Computed values

ordered Cd0.75Zn0.25Se in P-43m by HSEsol, of the electrons alone, at long wavelengths => birefringence Δn 0.000, refractive index n 2.505
Hf4MoIr3 in Im-3m, spin-orbit: if heavy by the Boltzmann equation for a metal (on r2SCAN's electron-phonon coupling, with PBEsol's spin-orbit correction) => intrinsic (phonon-limited) resistivity ρe-ph at T = 300 K (r²SCAN plus SOC correction, if any) 15.51 μΩ-cm, ρph(300 K) along the most conductive axis 15.51 μΩ-cm, resistivity anisotropy ρ_max/ρ_min 1.00, r2SCAN electron mean free path at 300 K, including any spin-orbit correction 10.2 nm, electron Drude lifetime τD at T = 300 K from r2SCAN, with spin–orbit correction if any 13.4 fs, ρ(300 K) for 8 nm × 8 nm wire (r2SCAN, SOC-corrected where applicable) 26.1 μΩ-cm
Y3Au7Si4 in C2/m by r2SCAN => photon-energy span of the hyperbolic band 0.00 eV, C* value in CIELAB colour space 2.2, color coordinate L* 79, a* value -1, b* value 2, minimum plasma energy over polarizations 2.98 eV
Sr6CuAg in P-31c by r2SCAN => formation enthalpy -0.04 eV atom⁻¹
Sc3Ni4Ge4 in Immm, (013) surface, no spin by r2SCAN+rVV10 => electron work function 3.28 eV
columbite-type CaNb2O6 by strained cells' stresses (r2SCAN) => AMSET input longitudinal modulus 181 GPa
ZrGeTe4 in Cmc21 by r2SCAN+rVV10 => a-axis lattice thermal conductivity at 300 K (r2SCAN, phonon BTE) 7.44 W/m-K, κ_lat,b (300 K, BTE, r2SCAN) 1.03 W/m-K, κL along c at 300 K (r2SCAN-BTE) 2.70 W/m-K, κ-weighted median phonon MFP (r2SCAN, BTE, 300 K) 50.3 nm, isotope-pure κph at T = 300 K, averaged over directions (BTE, r2SCAN) 3.80 W/m-K, 4-phonon to total scattering rate ratio for heat-carrying modes (phonon BTE, r2SCAN, 300 K) 5.0 %
W11MoO36 in Pmmm by r2SCAN+U => density 6.24 g/cm^3, ΔE vs. competing phases 47 meV/atom
MnOs in Pmma, (001) surface by r2SCAN => specific surface energy 2.43 J m-2
Sr3Y4O9 in R32 by r2SCAN => theoretical band gap Eg 3.99 eV
Sc4NiRh in I422 by r2SCAN => magnetic moment 0.23 μB/atom
M'-type YTaO4 by AMSET without the carriers' screening of phonons (r2SCAN's bands fitted to HSE06's, with spin-orbit coupling) => polar optical phonon (POP) fraction of intrinsic hole scattering at 600 K 99 %, p-type power factor anisotropy at 600 K (AMSET, best-axis peak over worst-axis value at the same doping) 1.5, AMSET best-axis power factor S²σ at optimal hole doping at 600 K 2.8 μW/(cm K²), electrical conductivity σ computed with AMSET for 10¹⁹ cm⁻³ hole doping at 600 K 2 S/cm, AMSET carrier mobility at a p-type doping level of 10¹⁹ cm⁻³ and T = 600 K 1 cm² V⁻¹ s⁻¹
Pr3GaTe2 in Fddd by r2SCAN+rVV10 => κ-weighted median phonon MFP (r2SCAN, BTE, 300 K) 42.1 nm, 4-phonon to total scattering rate ratio for heat-carrying modes (phonon BTE, r2SCAN, 300 K) 9.0 %
ZrSnO4 in P2/c by PBEsol => compression modulus 169 GPa
Sb3SiSe6 in R3, (010) surface by r2SCAN => specific surface energy 0.07 J m-2
Y3ThBi4 in Cmmm by r2SCAN => density 8.59 g/cm^3, ΔE vs. competing phases 0 meV/atom, E_coh 4.47 eV atom⁻¹, DOS at EF 0.29 per eV per atom